First-principles data

1. bare TiN(100) vs. amorphous SiO₂ (4.1 OH nm⁻²), initial uptake of tricarbonyl(trimethylenemethane)ruthenium after the inhibitor hexafluoroacetylacetone (enol) (100 Pa; a full layer wherever it stays), precursor supplied at 10 Pa: transition-state theory on r2SCAN+rVV10 (no better than guessing on published processes) (remark: this method missed its lab check on sticking probabilities; first steps on ideal surfaces, not a film's selectivity; one patch of a glass that a learned potential made; the limits are for a further step that takes 1 s or no time; the reference surface relaxed to a lower form; the slab has a lower form; this approach missed its lab check on selectivity; uptake on TiN(100) may be too low) lower limit of log10 of the uptake rate on TiN(100) over that on SiO₂ at 250 °C -30.4, lower limit of log10 of the uptake rate on TiN(100) over that on SiO₂ at 350 °C -25.6, log10(r_TiN(100)/r_SiO₂) upper bound (250 °C) -28.9, log10(r_TiN(100)/r_SiO₂) upper bound (350 °C) -22.3